We ran HSE on bismuth monotelluride (P6₃/mmc) (remark: doubtful) and found that its density of states within about 0.2 eV of the Fermi level is 0.913 states/eV per atom.
We ran GGA-PBEsol on PtAg₃Ga₄ (R3) and found that its density of states within about 0.2 eV of the Fermi level is 0.376 states/eV per atom.
When RuPd4IrSi3 (Amm2) is calculated with GGA-PBEsol, the density of states within about 0.2 eV of the Fermi level is 0.592 states/eV per atom, the shear modulus (Hill average) is 61.29 GPa, the Young's modulus (Hill average) is 167.8 GPa, the Poisson's ratio (Hill average) is 0.369, the longitudinal speed of sound in a polycrystal is 5.265 km/s and the transverse speed of sound in a polycrystal is 2.397 km/s.
We ran DFT-LDA on TlSb₂ (P6/mmm) (on the lattice of TlBi2) and found that its density of states within about 0.2 eV of the Fermi level is 0.521 states/eV per atom.
When Zr₂PdMn₃Al₂ (P3m1) (+0.8% biaxial strain in the (10-10) plane) is calculated with GGA-PBEsol, the density of states within about 0.2 eV of the Fermi level is 1.052 states/eV per atom, the spin polarisation near the Fermi level is -29.81 %, the largest spin moment on one atom is 2.986 μB, the energy relative to the unstrained cell is 0.953 meV/atom and the mean in-plane stress, positive in tension is 1.230 GPa.
We ran r²SCAN on Ta₃W₃Mo₂ (Immm) (+2.4% uniaxial strain along [001], other dimensions held) and found that its density of states within about 0.2 eV of the Fermi level is 0.498 states/eV per atom and its uniaxial stress, positive in tension is 9.222 GPa.
When cubic Laves phase CaRh₂ is calculated with r²SCAN, the density of states within about 0.2 eV of the Fermi level is 1.023 states/eV per atom.
When rock-salt GaTe (Fm-3m) (+1% uniaxial strain along [110]) is calculated with GW (G₀W₀@PBE), the density of states within about 0.2 eV of the Fermi level is 0.404 states/eV per atom and the mean Fermi velocity is 11.27 10⁵ m/s.
When Nb₃B₄ (Immm) is calculated with optPBE-vdW, the density of states within about 0.2 eV of the Fermi level is 0.299 states/eV per atom.
When RePt₂SSe₅ (P3m1) is calculated with HSE, the density of states within about 0.2 eV of the Fermi level is 0.124 states/eV per atom, the spin polarisation near the Fermi level is -25.54 % and the largest spin moment on one atom is 2.311 μB.
When Sc₄AsTe₃ (Cmmm) is calculated with GGA-PBEsol, the density of states within about 0.2 eV of the Fermi level is 0.543 states/eV per atom.
When Nb4CrMoB4 (P4/m) is calculated with HSE, the density of states within about 0.2 eV of the Fermi level is 0.243 states/eV per atom, the shear modulus (Hill average) is 210.3 GPa, the Young's modulus (Hill average) is 506.2 GPa, the elastic constant C11 is 577.0 GPa, the elastic constant C12 is 127.5 GPa and the elastic constant C13 is 151.2 GPa.
We ran r²SCAN on MoNbCo₂Si₄ (P4̄m2) and found that its density of states within about 0.2 eV of the Fermi level is 0.840 states/eV per atom.
We ran GGA-PBEsol on Lu4InGaN2 (P-6m2) and found that its density of states within about 0.2 eV of the Fermi level is 0.479 states/eV per atom, its shear modulus (Hill average) is 66.50 GPa, its Young's modulus (Hill average) is 164.6 GPa, its elastic constant C11 is 192.8 GPa, its elastic constant C12 is 60.31 GPa and its elastic constant C13 is 59.04 GPa.
When ReFe (Pmma) is calculated with r²SCAN, the density of states within about 0.2 eV of the Fermi level is 0.935 states/eV per atom and the mean Fermi velocity is 3.877 10⁵ m/s.
We ran GGA-PBEsol on BaLaPd₂P₂ (P3̄m1) (-2.4% biaxial strain in the (0001) plane) and found that its density of states within about 0.2 eV of the Fermi level is 0.279 states/eV per atom, its energy relative to the unstrained cell is 18.19 meV/atom and its mean in-plane stress, positive in tension is -5.694 GPa.
When AlB2-type ScB2 (P6/mmm) is calculated with r²SCAN, the density of states within about 0.2 eV of the Fermi level is 0.281 states/eV per atom and the mean Fermi velocity is 6.315 10⁵ m/s.
When Ti₂Co₃Al₃ (P4mm) is calculated with AM05, the density of states within about 0.2 eV of the Fermi level is 0.601 states/eV per atom.
When Y₂NiPdSi (Imm2) is calculated with r²SCAN+rVV10, the density of states within about 0.2 eV of the Fermi level is 0.688 states/eV per atom.
When BaMgAgGa (R3m) (+3.6% uniaxial strain along [0001]) is calculated with HSE, the density of states within about 0.2 eV of the Fermi level is 0.507 states/eV per atom and the mean Fermi velocity is 4.459 10⁵ m/s.
We ran GGA-PBEsol on Ba₄Pt₂AuZn (P6̄m2) (+0.8% biaxial strain in the (11-20) plane) and found that its density of states within about 0.2 eV of the Fermi level is 0.741 states/eV per atom.
We ran r²SCAN on CaAu₅Ga₂ (Immm) (on the lattice of CaAu5Si2) and found that its density of states within about 0.2 eV of the Fermi level is 0.403 states/eV per atom.
When Co₃Ni₅ (P4/mmm) is calculated with GGA-PBEsol, the density of states within about 0.2 eV of the Fermi level is 1.026 states/eV per atom, the spin polarisation near the Fermi level is -69.74 %, the largest spin moment on one atom is 1.682 μB, the orbital moment of the most magnetic element is 0.076 μB, the shear modulus (Hill average) is 121.4 GPa and the Young's modulus (Hill average) is 310.8 GPa.
We ran LAK on Nb2WMo4 (Fmm2) (at 6 GPa) and found that its density of states within about 0.2 eV of the Fermi level is 0.501 states/eV per atom.